Computed values

Crystal	Theory	Remark	Calculated gap with tail states [eV]
SiO₂-La₂O₃ glass (molar ratio 67.5:32.5)	DFT-HSE06	a learned potential made the glass	5.817
amorphous Mg48Si36Sr16 oxynitride with 20% N	DFT-HSE06	a learned potential made the glass	4.099
SiO₂-SrO glass (molar ratio 60:40)	DFT-HSE06	a learned potential made the glass	5.492
Si₀.₉₅Ti₀.₀₅O₁.₃₈N₀.₄₁ glass	DFT-HSE06	a learned potential made the glass	3.426
amorphous Si71Ta29 oxide	DFT-HSE06	a learned potential made the glass	5.338
SiO₂-MgO-TiO₂ glass (molar ratio 56:35:9)	DFT-HSE06	a learned potential made the glass	4.331
SiO₂-Ta₂O₅-Al₂O₃-TiO₂ glass (molar ratio 50:20.1:18.8:11.1)	DFT-HSE06	a learned potential made the glass	4.616
amorphous Si83Sr17 oxynitride with 19% N	DFT-r2SCAN	a learned potential made the glass	3.788
a-Si<sub>33.8</sub>Al<sub>3.8</sub>O<sub>40.6</sub>N<sub>21.8</sub>	DFT-r2SCAN	a learned potential made the glass	3.592
Si₀.₆₉Y₀.₃₁O₁.₁₄N₀.₄₇ glass	DFT-HSE06	a learned potential made the glass	4.666
Al₂O₃-SiO₂-SrO glass (molar ratio 24.2:44.7:31.1)	DFT-HSE06	a learned potential made the glass	5.203
SiO₂-Y₂O₃ glass (molar ratio 87:13)	DFT-HSE06	a learned potential made the glass	5.983
Al₀.₄₈Si₀.₄₇Sr₀.₀₅O₁.₁₈N₀.₃₅ glass	DFT-HSE06	a learned potential made the glass	4.655
SiO₂-Sc₂O₃-Al₂O₃ glass (molar ratio 69.3:17.6:13.1)	DFT-HSE06	a learned potential made the glass	5.734
amorphous Si74Sc26 oxide	DFT-HSE06	a learned potential made the glass	5.849
SiO₂-Ta₂O₅-Sc₂O₃ glass (molar ratio 79.5:14.5:6)	DFT-HSE06	a learned potential made the glass	5.053